Calculations on a neutral Sr vacancy in Sr2CaBN3 (P4/mmm) (Sr-rich) with r2SCAN meta-GGA yield a formation energy without structural relaxation of 4.65 eV. Calculations on PtSn2Bi2Se2 (C2/m) with r²SCAN+rVV10 yield a formation energy from the elements of -0.30 eV/atom. With r2SCAN meta-GGA, we obtain for C on Si's site next to S on C's site in 4H-SiC (P63mc) (remark: C_Si–S_C can rearrange into a lower defect) a (+1/0) defect level above the top of the valence band of 1.98 eV. With HSE06 hybrid DFT, we obtain for a (001)-oriented surface of tetragonal CaWO₄ (2 O termination above CaW, from the bulk band edges) an E_vac − E_CBM of 2.98 eV. With r²SCAN+rVV10, we obtain for a (101̄2)-oriented surface of 1T-VS₂ (S termination above V) a vertical relaxation of surface sulfur (negative towards the centre of the slab) of -0.22 Å. Calculations on the (001) surface of Ag3AsSe4 (I-42m) (ending in half a plane of Ag over 2 Se) with r²SCAN+rVV10 yield a vertical relaxation of surface silver (negative towards the centre of the slab) of -1.27 Å. With r2SCAN meta-GGA, we obtain for a (101̄0)-oriented surface of Y₅Sn₃ (P6₃/mcm) (Sn termination above Y) a surface energy σ of 1.17 J/m². Calculations on a dilute Sb solute in Nb3Si (I-4) with r2SCAN meta-GGA (remark: it replaces Si; with a chemical potential of -1.97 eV for the replaced atom) yield a ΔH_sol (elemental solute reference) of -0.65 eV. With r2SCAN meta-GGA, we obtain for V_Co[0] in YCo₉Si₄ (I4/mcm) (site 4d at 0 0.5 0, Co-rich) a defect formation enthalpy ΔHf of 0.75 eV. Calculations on interstitial H in BiIn3S4 (Cc) (in the growth that favours it most) with r²SCAN+rVV10 with HSE06 band edges yield a defect formation energy E^f for a mid-gap Fermi level of 0.60 eV. Calculations on V_O in Bi₂MgO₄ (C2/m) (site 4i at 0.38 0 0.55, in the growth that favours it most) with r²SCAN with HSE06 band edges (remark: further charges may be stable) yield a defect formation energy E^f for a mid-gap Fermi level of 0.10 eV. With r2SCAN meta-GGA, we obtain for Zn as a dilute alloying solute in Cu₇Ag (Fm3̄m) (remark: it replaces Ag; with a chemical potential of 0.0 eV for the replaced atom) a ΔH_sol (elemental solute reference) of -0.83 eV.